Simulation summary

CsRbPdF4 in Pmmm by N12 (remark: without LO-TO splitting) → top zone-centre optical mode 512 cm⁻¹
Ba2ScO3F in P4/nmm, -1.6% uniaxial strain along [001] by PET-OMat-S (machine-learned potential) (remark: without LO-TO splitting) → top zone-centre optical mode 588 cm⁻¹